First-principles data

Formula  Symmetry  System  Functional  Remark  Result
Cu on Mo's site in free-standing monolayer 2H-MoS2  -  -  HSE06  such sites, shapes and spins missed their lab check  distance from Cu to the nearest S atom, charge state q = +1 2.31 Å; Bader net charge on copper in charge state +1 0.62 e; total spin moment, charge state 0 5 μ_B; distance from Cu to the nearest S atom, charge state q = 0 2.40 Å; Bader net charge on copper in charge state 0 0.66 e; total spin moment, charge state -1 4 μ_B
Cu on Hf's site in free-standing monolayer 1T-HfS2  -  -  HSE06  r2SCAN+rVV10 and HSE06 give different structures; such sites, shapes and spins missed their lab check  distance from Cu to the nearest S atom, charge state q = -2 2.43 Å; Bader net charge on copper in charge state -2 0.81 e
Ge4 S1 Se3  #2  Cu_Ge defect, ordered alloy, host site 2i (neighbors: 1 × S, 2 × Se, ⟨d⟩ = 2.53 Å)  HSE06  -  shortest Cu–S separation, defect charge 0 2.22 Å; displacement of Cu from the lattice site in charge state 0 0.85 Å; shortest Cu–S separation, defect charge -1 2.24 Å; displacement of Cu from the lattice site in charge state -1 0.94 Å